Calculated properties

Within HSEsol, BSb (P4_2/mnm) is found to have a harmonic average of the effective mass of holes over crystal directions of 0.271 m0.

Sc2Bi2Sb2Te9 (Cm) was studied in HSE03 (remark: doubtful: differences from other cells or methods may come from unequal k-meshes, smearings or other settings), where its harmonic average of the effective mass of holes over crystal directions equals 0.260 m0.